DFT results

Mo(CO)6 on Si(111) whose top Si atoms each carry one H (undissociated, 0.87 molecules/nm²) was studied in CCSD(T)-corrected RPA+rSE//r2SCAN+rVV10 (remark: not checked against measurements), where its adsorption energy (negative if bound) equals -0.30 eV. Within r2SCAN+rVV10//rev-vdW-DF2, SiH3Cl on Si-terminated RhSi(011) in the MnP structure, indexed with b < a < c (remark: the same calculation in rev-vdW-DF2 missed its lab check; some starts fell apart, so it may be short-lived) is found to have an adsorption energy (negative if bound) of -0.69 eV and a formation energy (against SiH4(g), HCl(g) and H2(g)) of -1.48 eV. Within rev-vdW-DF2, ZrCl4 adsorbed on bare θ-TaN(0001), ending in Ta (coverage 1.12 per nm², intact) (remark: the same calculation in r2SCAN+rVV10 missed its lab check; partly dissociated, with a bond stretched by over 18%; the surface is metastable, as it has a lower form; at best metastable, as a reacted form is lower in r2SCAN+rVV10) is found to have an adsorption energy (negative if bound) of -3.56 eV. Within rev-vdW-DF2//r2SCAN+rVV10, Si2Cl6 adsorbed on fluorinated wurtzite ZnO(10-10), with 11.9 F per nm² (coverage 0.75 per nm², intact) (remark: not checked against measurements; the surface is metastable, as it has a lower form; at best metastable, as a reacted form is lower in r2SCAN+rVV10) is found to have an adsorption energy (negative if bound) of -0.52 eV. NH3(ads) on the clean (001) surface of tetragonal W2N isotypic with β-Mo2N (undissociated, 0.68 molecules/nm²) was studied in r2SCAN+rVV10 (remark: this method missed its lab check; the surface is metastable, as it has a lower form), where its adsorption energy (negative if bound) equals -1.56 eV. Hf(NMe2)4 adsorbed on fluorinated monoclinic ZrO2(-111), with 18.0 F per nm² (undissociated, 0.75 molecules/nm²) was studied in ωB97M-V//r2SCAN+rVV10 (remark: not checked against measurements; the surface is metastable, as it has a lower form; a bond of the surface opens), where its adsorption energy (negative if bound) equals -2.62 eV. SiCl3CH3_ads on iridium (111) was studied in optB88-vdW//rev-vdW-DF2 (remark: the same calculation in rev-vdW-DF2 missed its lab check), where its adsorption energy (negative if bound) equals -0.61 eV and its formation energy (against CH4(g), SiH4(g), HCl(g) and H2(g)) equals -3.07 eV. Within RPBE-D3//r2SCAN+rVV10, WCl5 adsorbed on hydroxylated α-quartz SiO2(0001) with 9.7 geminal OH groups per nm² (undissociated, 0.70 molecules/nm²) (remark: the same calculation in r2SCAN+rVV10 missed its lab check) is found to have an adsorption energy (negative if bound) of -0.76 eV.